{"compound": "orthorhombic PtTa", "space_group": "Cmcm, #63", "method": "r2SCAN", "density of states within about 0.2 eV of the Fermi level [states/eV per atom]": 0.782, "mean Fermi velocity [10⁵ m/s]": 3.361}
{"compound": "Ca2RuZn6", "space_group": "P-3m1", "method": "r2SCAN", "density of states within about 0.2 eV of the Fermi level [states/eV per atom]": 0.393}